Calculated properties

- Al4NP2Bi in Pmm2: DFT-PBEsol DOS within ~0.2 eV of EF 0.309 states/eV per atom
- RuY₄Zn₃ in P4/mmm, using the Y₄RuCu₃ cell parameters: DFT-r2SCAN DOS within ~0.2 eV of EF 0.749 states/eV per atom
- B₆HfV₂ in P6/mmm: OFR2 DOS within ~0.2 eV of EF 0.380 states/eV per atom
- GeNiPd in P4/nmm, (110) plane strained biaxially by +1.5%: rev-vdW-DF2 DOS within ~0.2 eV of EF 0.188 states/eV per atom
- La3Ag2Al in P-3m1: DFT (LDA) DOS within ~0.2 eV of EF 1.068 states/eV per atom
- Al₂PtRh in P4/mmm: DFT-HSE06 DOS within ~0.2 eV of EF 0.195 states/eV per atom, ⟨vF⟩ 10.74 10⁵ m/s, G_VRH 101.2 GPa, Hill-averaged Young's modulus 261.9 GPa, Poisson's ratio νH in the Hill approximation 0.294, aggregate compressional wave velocity VP 5.707 km/s
- AlB2-type CaSi₂, under 5 GPa pressure: DFT (LDA) DOS within ~0.2 eV of EF 0.464 states/eV per atom, ⟨vF⟩ 6.309 10⁵ m/s
- Cu₃PtRh₂ in P3m1: LDA+SOC DOS within ~0.2 eV of EF 1.164 states/eV per atom
- As₂BaPd₂ in P4/mmm: DFT-PBEsol DOS within ~0.2 eV of EF 0.472 states/eV per atom, Drude ħω_p (rms average over x, y and z) 4.179 eV, unscreened plasma energy in the basal plane 4.534 eV, unscreened plasma frequency along c 3.357 eV, ρ × λ (directional average) 19.92 10⁻¹⁶ Ω m², product of resistivity and electron mean free path in the ab plane 17.14 10⁻¹⁶ Ω m²
- XA-type CoFe₂Si, (001) plane strained biaxially by -0.75%: DFT-HSE06 (remark: doubtful: the cells may be in different spin or electronic states, so their differences needn't come from the stated change) DOS within ~0.2 eV of EF 0.131 states/eV per atom, spin polarization around the Fermi energy 80.14 %, largest atomic spin magnetic moment 3.182 μB, strain energy -52.60 meV atom⁻¹, half-trace of the in-plane stress tensor (compression negative) 2.909 GPa
- MoTiV₂ in Fm-3m: WC DOS within ~0.2 eV of EF 1.763 states/eV per atom, ⟨vF⟩ 3.611 10⁵ m/s
- AuSn₂ in R-3m, +0.75% shear, axes [11-20] and [0001]: DFT-PBEsol DOS within ~0.2 eV of EF 0.505 states/eV per atom, ⟨vF⟩ 9.479 10⁵ m/s, strain energy 0.068 meV atom⁻¹, τ_shear 0.093 GPa
- CuRuW₂ in Cmmm, using the W₂RuPt cell parameters: LDA (VWN) DOS within ~0.2 eV of EF 0.641 states/eV per atom
- IrNiRhTa in Pmmm: mBEEF DOS within ~0.2 eV of EF 0.755 states/eV per atom, ⟨vF⟩ 2.937 10⁵ m/s
- HfRuCu4 in F-43m: DFT-PBEsol DOS within ~0.2 eV of EF 0.930 states/eV per atom, G_VRH 67.38 GPa, Hill-averaged Young's modulus 181.1 GPa, C11 306.8 GPa, C12 137.1 GPa, C44 57.72 GPa
- Fe₂Mn in Cmcm, +2.4% biaxial (100) strain at constant perpendicular cell length: DFT-PBEsol DOS within ~0.2 eV of EF 1.259 states/eV per atom, strain energy 26.31 meV atom⁻¹, half-trace of the in-plane stress tensor (compression negative) 16.51 GPa